Calculated properties

Q: What does DFT-PBEsol give for Mo substituting for Si (Mo$_\text{Si}$) in 4H-SiC (4H structure, defect on Si_k with net charge +1 and 1 unpaired electron) (remark: rough, as its electronic state depends on the k-points; the force constants are rough; sensitive to a small gap between the defect's levels)?
A: The Mo–C stretching force constant for the nearest C atom is 14.5 eV/Å², the k$_{stretch}$(Mo–C) for the 2nd–3rd closest C atoms to Mo is 13.6 eV/Å² and the Mo–C stretching force constant for the 4th nearest C atom is 12.2 eV/Å².

Task: estimate the r²SCAN+rVV10 result for wurtzite Al0.75Sc0.25N with Si on 2.08% of the cation sites and C on 2.08% of the anion sites (stress-free, one quasi-random Al35Sc12SiCN47 cell, uniform polarization reversal through the layered hexagonal structure) (remark: this method missed its lab check; real films switch at far lower fields).
Answer: intrinsic switching field from the maximum slope of the energy path, forward 17.0 MV/cm and intrinsic E$_{c}$ from the steepest slope of the path (backward) 16.3 MV/cm

Q: What does PBEsol on r²SCAN geometries give for Mg substituting for Si (Mg$_\text{Si}$) in hexagonal NbSi$_{2}$ (P6$_{2}$22) (chemical-potential range limited by precipitation of the pure elements or by vacancies forming spontaneously, without other compounds as competing phases) (remark: not checked against measurements)?
A: The dissolution energy of Mg from bulk Mg (Nb-rich) is 0.65 eV and the dissolution energy of Mg from bulk Mg (Si-rich) is 1.64 eV.

Task: estimate the r²SCAN molecular dynamics result for one impact of a neutral 25 eV Cl atom on adsorbate-free buckled-dimer Si(100)-p(2×2) surface (normally incident, aimed 1.79 Å from a top-layer Si atom and 0.84 Å from one 1.4 Å deep, substrate temperature 0 K, depths relative to the highest substrate atom, negative above it) (remark: one trajectory, not a mean).
Answer: depth of the impinging particle after 32.5 fs of simulation time 0.35 Å, depth of the impinging particle after 33.5 fs of simulation time 0.43 Å, depth of the impinging particle after 62.6 fs of simulation time 1.68 Å, depth of the impinging particle after 143.9 fs of simulation time 2.02 Å, depth of the impinging particle after 282.7 fs of simulation time 0.66 Å and depth of the impinging particle after 378.7 fs of simulation time -1.04 Å

Q: What does PBE0-D3(BJ)//ωB97X-D3(BJ) give for the gas-phase complex formed between TaI$_{5}$ and HN(CH$_{3}$)$_{2}$ before protolysis releases HI and leaves Ta(N(CH$_{3}$)$_{2}$)I4 (spin-zero state) (remark: not checked against measurements)?
A: The 298 K enthalpy referenced to the isolated reactants is -107.4 kJ mol⁻¹.

Q: What does DFT-PBEsol give for the SnS-type monolayer Pb$_{2}$STe with Pb and S in the upper half and Pb and Te in the lower half (uniform polarization switching, lattice not relaxed along the path) (remark: not checked against measurements)?
A: The energy barrier for polarization reversal is 23.07 meV per 4-atom cell.

Q: What does DLPNO-CCSD(T)/CBS//B3LYP-D4 plus ωB97M-V/SMD solvation give for the aqueous cleavage of the Si-Si bond of SiF3-SiH2PH2 (a cluster model of phosphorus-doped silicon) by F⁻ (3 additional explicit H₂O, etchant at 1 mol L⁻¹, associative reaction path) (remark: this method missed its lab check)?
A: The ΔG‡(25 °C, largest rise from reactants or any earlier minimum) is 73.1 kJ mol⁻¹ and the per-bond log10 TST rate (rate in s⁻¹) for 1 M etchant at T = 25 °C is 0.0.

Q: What does HSE06 on r²SCAN+rVV10 geometries give for tetragonal (P42/nmc) ZrO$_{2}$ co-doped with 6.25 at.% Ca and 6.25 at.% W (cation basis) (unstressed, disorder represented by a single Zr$_{28}$Ca$_{2}$W$_{2}$O$_{64}$ quasirandom cell) (remark: the same calculation in r2SCAN+rVV10 missed its lab check)?
A: The ΔE relative to the polar Pca2_1 phase is -8.9 meV per formula unit.